RhIrBi6 in C2/m was studied in r²SCAN+rVV10, where its mean net atomic charge of Rh from Bader analysis equals -0.55 e, its mean net atomic charge of Ir from Bader analysis equals -0.80 e and its mean net atomic charge of Bi from Bader analysis equals 0.23 e.

Within r²SCAN+rVV10, C11H24N2O4 in P1 is found to have a mean net atomic charge of C from Bader analysis of 0.38 e, a mean net atomic charge of H from Bader analysis of 0.14 e, a mean net atomic charge of O from Bader analysis of -1.28 e and a mean net atomic charge of N from Bader analysis of -1.18 e.

Within r²SCAN+U, CaCrTi(PO4)3 in R3c is found to have a mean net atomic charge of Ca from Bader analysis of 1.69 e, a mean net atomic charge of Cr from Bader analysis of 2.03 e, a mean net atomic charge of Ti from Bader analysis of 2.50 e, a mean net atomic charge of P from Bader analysis of 3.91 e and a mean net atomic charge of O from Bader analysis of -1.50 e.

Within DFT (r2SCAN), Ca2RuGaN in P4/mmm is found to have a mean net atomic charge of Ca from Bader analysis of 1.35 e, a mean net atomic charge of Ru from Bader analysis of -0.27 e, a mean net atomic charge of Ga from Bader analysis of -0.99 e and a mean net atomic charge of N from Bader analysis of -1.45 e.

Pd5Ga2Sn in I4/mcm was studied in DFT (r2SCAN), where its mean net atomic charge of Pd from Bader analysis equals -0.38 e, its mean net atomic charge of Ga from Bader analysis equals 0.60 e and its mean net atomic charge of Sn from Bader analysis equals 0.70 e.

Within DFT (r2SCAN), Y3Cu2Zn in P-3m1 is found to have a mean net atomic charge of Y from Bader analysis of 1.50 e, a mean net atomic charge of Cu from Bader analysis of -1.53 e and a mean net atomic charge of Zn from Bader analysis of -1.43 e.

Within DFT (r2SCAN), MgHf5Ir6 in Immm is found to have a mean net atomic charge of Mg from Bader analysis of 1.61 e, a mean net atomic charge of Hf from Bader analysis of 1.78 e and a mean net atomic charge of Ir from Bader analysis of -1.75 e.

Within r²SCAN+rVV10, Ag4Sb3Te8 in C2/m is found to have a mean net atomic charge of Ag from Bader analysis of 0.19 e, a mean net atomic charge of Sb from Bader analysis of 0.52 e and a mean net atomic charge of Te from Bader analysis of -0.29 e.

Within DFT (r2SCAN), Li15Au4 in I-43d is found to have a mean net atomic charge of Li from Bader analysis of 0.85 e and a mean net atomic charge of Au from Bader analysis of -3.18 e.

TaNb2Pt3 in Pmma was studied in DFT (r2SCAN), where its mean net atomic charge of Ta from Bader analysis equals 1.30 e, its mean net atomic charge of Nb from Bader analysis equals 1.11 e and its mean net atomic charge of Pt from Bader analysis equals -1.17 e.

Within DFT (r2SCAN), Hf4Ni3Ir in Pm is found to have a mean net atomic charge of Hf from Bader analysis of 1.56 e, a mean net atomic charge of Ni from Bader analysis of -1.34 e and a mean net atomic charge of Ir from Bader analysis of -2.21 e.

Ce2PdCuSb4 in P-4m2 was studied in r²SCAN+rVV10, where its mean net atomic charge of Ce from Bader analysis equals 1.48 e, its mean net atomic charge of Pd from Bader analysis equals -0.66 e, its mean net atomic charge of Cu from Bader analysis equals -0.06 e and its mean net atomic charge of Sb from Bader analysis equals -0.56 e.

Rb2Po5 in C2/m was studied in r²SCAN+rVV10, where its mean net atomic charge of Rb from Bader analysis equals 0.78 e and its mean net atomic charge of Po from Bader analysis equals -0.31 e.

Mo2Zn2Al7 in C2/m was studied in DFT (r2SCAN), where its mean net atomic charge of Mo from Bader analysis equals -2.31 e, its mean net atomic charge of Zn from Bader analysis equals -1.11 e and its mean net atomic charge of Al from Bader analysis equals 0.98 e.

Within DFT (r2SCAN), Zr3TlIn2 in P4/mmm is found to have a mean net atomic charge of Zr from Bader analysis of 0.91 e, a mean net atomic charge of Tl from Bader analysis of -0.96 e and a mean net atomic charge of In from Bader analysis of -0.88 e.

Y4RhBr5 in C2/m was studied in r²SCAN+rVV10, where its mean net atomic charge of Y from Bader analysis equals 1.71 e, its mean net atomic charge of Rh from Bader analysis equals -2.86 e and its mean net atomic charge of Br from Bader analysis equals -0.80 e.

TlMnF3 in Pm-3m was studied in r²SCAN+U, where its mean net atomic charge of Tl from Bader analysis equals 0.88 e, its mean net atomic charge of Mn from Bader analysis equals 1.65 e and its mean net atomic charge of F from Bader analysis equals -0.84 e.

Within DFT (r2SCAN), SrNiZn2Ga in Imm2 is found to have a mean net atomic charge of Sr from Bader analysis of 1.38 e, a mean net atomic charge of Ni from Bader analysis of -0.48 e, a mean net atomic charge of Zn from Bader analysis of -0.26 e and a mean net atomic charge of Ga from Bader analysis of -0.38 e.

Cs2Hg2I4Br2·H2O in Pc was studied in r²SCAN+rVV10, where its mean net atomic charge of Cs from Bader analysis equals 0.84 e, its mean net atomic charge of Hg from Bader analysis equals 0.51 e, its mean net atomic charge of O from Bader analysis equals -1.22 e, its mean net atomic charge of H from Bader analysis equals 0.58 e, its mean net atomic charge of I from Bader analysis equals -0.36 e and its mean net atomic charge of Br from Bader analysis equals -0.60 e.

Fr2SnTe2Se in C2/m was studied in r²SCAN+rVV10, where its mean net atomic charge of Fr from Bader analysis equals 0.79 e, its mean net atomic charge of Sn from Bader analysis equals 0.99 e, its mean net atomic charge of Te from Bader analysis equals -0.84 e and its mean net atomic charge of Se from Bader analysis equals -0.90 e.

YFe2SiP in I4mm was studied in DFT (r2SCAN), where its mean net atomic charge of Y from Bader analysis equals 1.70 e, its mean net atomic charge of Fe from Bader analysis equals 0.02 e, its mean net atomic charge of Si from Bader analysis equals -0.41 e and its mean net atomic charge of P from Bader analysis equals -1.33 e.

Within r²SCAN+rVV10, BiTeAt in P3m1 is found to have a mean net atomic charge of Bi from Bader analysis of 0.83 e, a mean net atomic charge of Te from Bader analysis of -0.45 e and a mean net atomic charge of At from Bader analysis of -0.37 e.

Within DFT (r2SCAN), rhombohedral Gd2Fe17 is found to have a mean net atomic charge of Gd from Bader analysis of 1.46 e and a mean net atomic charge of Fe from Bader analysis of -0.17 e.

Within r²SCAN+rVV10, Cs3Rb(TeO3)2 in P-3m1 is found to have a mean net atomic charge of Cs from Bader analysis of 0.85 e, a mean net atomic charge of Rb from Bader analysis of 0.88 e, a mean net atomic charge of Te from Bader analysis of 2.10 e and a mean net atomic charge of O from Bader analysis of -1.27 e.

La2MgMoO6 in P21/c was studied in r²SCAN+U, where its mean net atomic charge of La from Bader analysis equals 2.14 e, its mean net atomic charge of Mg from Bader analysis equals 1.76 e, its mean net atomic charge of Mo from Bader analysis equals 2.30 e and its mean net atomic charge of O from Bader analysis equals -1.39 e.

Sr3Ce2PuN6 in C2/m was studied in DFT (r2SCAN), where its mean net atomic charge of Sr from Bader analysis equals 1.43 e, its mean net atomic charge of Ce from Bader analysis equals 1.98 e, its mean net atomic charge of Pu from Bader analysis equals 2.02 e and its mean net atomic charge of N from Bader analysis equals -1.71 e.

Within DFT (r2SCAN), Y2Ni6B in Fm-3m is found to have a mean net atomic charge of Y from Bader analysis of 1.60 e, a mean net atomic charge of Ni from Bader analysis of -0.45 e and a mean net atomic charge of B from Bader analysis of -0.48 e.

Sr5Au2Ge2 in Cmce was studied in DFT (r2SCAN), where its mean net atomic charge of Sr from Bader analysis equals 1.32 e, its mean net atomic charge of Au from Bader analysis equals -1.54 e and its mean net atomic charge of Ge from Bader analysis equals -1.77 e.

BaNiPdSb2 in I-4m2 was studied in DFT (r2SCAN), where its mean net atomic charge of Ba from Bader analysis equals 1.29 e, its mean net atomic charge of Ni from Bader analysis equals -0.17 e, its mean net atomic charge of Pd from Bader analysis equals -0.59 e and its mean net atomic charge of Sb from Bader analysis equals -0.27 e.

Within DFT (r2SCAN), Ca4PdAg2 in R-3m is found to have a mean net atomic charge of Ca from Bader analysis of 1.29 e, a mean net atomic charge of Pd from Bader analysis of -1.65 e and a mean net atomic charge of Ag from Bader analysis of -1.76 e.

Within r²SCAN+rVV10, Rb2TcBr2Cl4 in I4/mmm is found to have a mean net atomic charge of Rb from Bader analysis of 0.87 e, a mean net atomic charge of Tc from Bader analysis of 1.62 e, a mean net atomic charge of Br from Bader analysis of -0.51 e and a mean net atomic charge of Cl from Bader analysis of -0.59 e.

Ca2CuIrO6 in C2/m was studied in r²SCAN+U, where its mean net atomic charge of Ca from Bader analysis equals 1.62 e, its mean net atomic charge of Cu from Bader analysis equals 1.26 e, its mean net atomic charge of Ir from Bader analysis equals 2.25 e and its mean net atomic charge of O from Bader analysis equals -1.12 e.